Q: What does SG4 give for Pb2CN2Cl2 [C2/m]?
A: The V/N is 21 Å³/atom.

Q: What does DFT (PBEsol) give for a slab model of the (101) surface of Ru5 Si4 Ta1 (approximately 9 Å thick, indexed in the ordered unit cell, with Ir on the outermost Ru sites)?
A: The density of states within about 0.2 eV of the Fermi energy is 0.404 states/eV per atom.

Task: estimate the DFT (r2SCAN) result for LaNiSb2 [P4/nmm].
Answer: density of states within about 0.4 eV of the Fermi energy 0.582 states/eV per atom

Q: What does DFT (r2SCAN) give for K2 P3 [Fmmm, no. 69]?
A: The calculated largest eigenvalue gap in the neighborhood of the Fermi level is 0.923 eV and the calculated energy gap between occupied and unoccupied states is 0.923 eV.